Simulation summary

At the r2SCAN on HSE06 geometries level, the (O(i)–O(N)) defect complex in beta-Si3N4 (space group P6_3/m, No. 176) (charge 0, spin 1/2, on the N site with 3 Si at a mean 1.73 Å, about Cs symmetry, nucleus: Si with 1 O at 1.64 Å and 3 N at 1.71 to 1.73 Å, part of the defect, 1.64 Å from the atom with the most spin) (remark: the isotropic part lacks core polarization) shows an isotropic HFCC of ²⁹Si of 19.2 MHz and an anisotropic part b of the silicon-29 hyperfine interaction (where A∥ = a + 2b) of -0.53 MHz.